First-principles data

Within r²SCAN, Ga replacing vanadium in trigonal vanadium nitride (V2N) [P-31m, No. 162] (chemical potentials bounded by the elemental phases or spontaneous vacancy formation, competing compounds not considered) (remark: not checked against measurements) is found to have a solution energy (V-rich, Ga from bulk Ga) of 2.75 eV and a solution energy (N-rich, Ga from bulk Ga) of 1.11 eV.

The 24 In atoms in amorphous In-Zn oxide (In:Zn = 1:2) (defect-free, quenched sample 4) was studied in r²SCAN (remark: not checked against measurements; a learned potential made the glass), where its mean initial-state In 1s binding-energy shift (of the 14 bonded to 5 O, relative to the mean of all) equals 0.03 eV and its mean initial-state In 1s binding-energy shift (of the 10 bonded to 6 O, relative to the mean of all) equals -0.04 eV.

Within DD-PBE0 on HSE06 geometries, a defect pair of the H interstitial and Zn replacing Al in wurtzite AlN (charge -1, spin 1/2, about Cs symmetry, nucleus: N with 4 Al at 1.88 to 1.91 Å, 2.33 Å from the atom with the most spin) (remark: this charge is never the stable one) is found to have an isotropic ¹⁴N hyperfine coupling a of 8.56 MHz, an axial ¹⁴N hyperfine coupling b (A∥ = a + 2b) of 2.92 MHz, a quadrupole coupling eQVzz/h of ¹⁴N of -0.09 MHz and a net spin on the atom (in its Voronoi cell) of 0.052 electrons.

Within ωB97X-D3(BJ), the gas-phase abstraction RhH(CO)4 + NH2 → Rh(CO)4 + NH3 is found to have a Hirshfeld charge on the Rh in the first product of 0.12 e, a N-H distance (new bond in the second product) of 1.01 Å, a N-H Mayer bond order (new bond in the second product) of 1.00 and a Hirshfeld charge on the N in the second product of -0.33 e.

the reaction of [Sb(OH)4]⁻ with C6H8O7 in water to give [Sb(C6H4O7)(H2O)2]⁻ and 2 H2O (ligand, in any protonation state: citrate) was studied in ωB97M-V/SMD//B3LYP-D4 with no outer waters (remark: not checked against measurements, and ωB97M-V/SMD's mean absolute error on binding constants is 9.3 log units), where its log10 of the equilibrium constant at 25 °C equals 14.7 and its standard Gibbs energy of reaction at 25 °C equals -83.8 kJ/mol.

Within LAK on r²SCAN geometries, a Ga atom (bonded to 5 O; 3.57 Å from the defect) at an O vacancy (charge +2; the missing O was bonded to 3 Ga and 1 Zn; nearest metals Ga at 2.1 Å, Ga at 2.3 Å, Ga at 2.3 Å, Zn at 2.4 Å and Ga at 3.0 Å) in In-Ga-Zn oxide (amorphous, 1:3:2 metal atomic ratio) (remark: such values missed their lab check; a learned potential made the glass) is found to have a quadrupole coupling C_Q of ⁷¹Ga of -5.3 MHz.

Within PBEsol at r²SCAN's lattice, a defect pair of the H interstitial and F replacing O in wurtzite BeO (charge 0, Cs symmetry, local vibrational mode: the 2nd highest of 3, a bend or wag of H across its bonds to Be and Be) is found to have a harmonic wavenumber of 1328 cm-1.

Within r²SCAN ΔSCF on r²SCAN+rVV10 geometries, an O atom (bonded to N, and to Zr of the surface) of intact adsorbed N2O on bare m-ZrO2(-111) surface (coverage 0.75 × 10¹⁴ cm⁻²) (remark: its lab check passed, but had no case like this; less sure, as electrons probably drifted into a level that the hole pulls down) is found to have a core-level O 1s binding energy (from the vacuum level of the adsorbate-free surface, calibrated to one measured line) of 540.98 eV, a core-level O 1s binding-energy shift (relative to the substrate's own line) of 5.84 eV and a final-state (screening) part of the O 1s shift (relative to the substrate's own line) of 2.04 eV.